Calculated properties

r2SCAN+rVV10 predicts that C30H30Dy2N2O16 (P-1) has a formation energy of -0.66 eV per atom.
r2SCAN shifted to the HSE06 gap+SOC gives RbMg4Bi2As (P4/mmm) a refractive index at 589 nm (across c) of 3.56 and a refractive index at 589 nm (along c) of 3.54.